First-principles data

compound & symmetry & functional & remark & result \\
\hline
BaBiBSe4 & C2/m, No. 12 & r2SCAN+rVV10 & has imaginary modes & largest imaginary phonon frequency -46 cm^-1; frequency of the highest phonon mode 804 cm^-1; highest LO phonon frequency at Γ 804 cm^-1 \\
PrAlH6 & R-3m, No. 166 & r2SCAN & has imaginary modes & largest imaginary phonon frequency -137 cm^-1; frequency of the highest phonon mode 1713 cm^-1 \\
Zn4OF6 & P42/nmc, No. 137 & r2SCAN & has imaginary modes & largest imaginary phonon frequency -75 cm^-1; frequency of the highest phonon mode 611 cm^-1; highest LO phonon frequency at Γ 611 cm^-1 \\
CuRuF5 & Imm2, No. 44 & r2SCAN & has imaginary modes & largest imaginary phonon frequency -126 cm^-1 \\
Rb3HSe2O8 (trirubidium hydrogen diselenate) & C2/c, No. 15 & r2SCAN & has imaginary modes & largest imaginary phonon frequency -606 cm^-1; frequency of the highest phonon mode 1578 cm^-1; highest LO phonon frequency at Γ 1578 cm^-1 \\
BaSrCoF6 & P-31c, No. 163 & r2SCAN+U & has imaginary modes & largest imaginary phonon frequency -38 cm^-1; frequency of the highest phonon mode 432 cm^-1; highest LO phonon frequency at Γ 432 cm^-1 \\
CrTi2F9 & C2 & r2SCAN+U & has imaginary modes & largest imaginary phonon frequency -51 cm^-1; frequency of the highest phonon mode 705 cm^-1; highest LO phonon frequency at Γ 705 cm^-1 \\
Ba2SiO4 (barium orthosilicate) & Pnma, No. 62 & r2SCAN & has imaginary modes & largest imaginary phonon frequency -13 cm^-1; frequency of the highest phonon mode 957 cm^-1; highest LO phonon frequency at Γ 957 cm^-1 \\
V3O3(PO4) & R3m & r2SCAN+U & has imaginary modes & largest imaginary phonon frequency -60 cm^-1; frequency of the highest phonon mode 1148 cm^-1; highest LO phonon frequency at Γ 1148 cm^-1 \\
La4S7 & I-42m, No. 121 & r2SCAN & has imaginary modes & largest imaginary phonon frequency -367 cm^-1; frequency of the highest phonon mode 287 cm^-1 \\
SrFe3(CO3)4 & R3, No. 146 & r2SCAN+U & has imaginary modes & largest imaginary phonon frequency -191 cm^-1 \\
In2(O2)F6 & Fmmm, No. 69 & r2SCAN+rVV10 & has imaginary modes & largest imaginary phonon frequency -13 cm^-1; frequency of the highest phonon mode 1615 cm^-1 \\
Sb2SeS2 & R-3m, No. 166 & r2SCAN+rVV10 & has imaginary modes & largest imaginary phonon frequency -42 cm^-1; frequency of the highest phonon mode 280 cm^-1 \\
Sr3Fe2MoO9 & C2/m, No. 12 & r2SCAN+U & has imaginary modes & largest imaginary phonon frequency -37 cm^-1; frequency of the highest phonon mode 824 cm^-1 \\
W2MoTe2S4 & P3m1, No. 156 & r2SCAN+rVV10 & has imaginary modes & largest imaginary phonon frequency -9 cm^-1 \\
rhombohedral perovskite mercury titanate & R-3c, No. 167 & r2SCAN & has imaginary modes & largest imaginary phonon frequency -160 cm^-1; frequency of the highest phonon mode 759 cm^-1 \\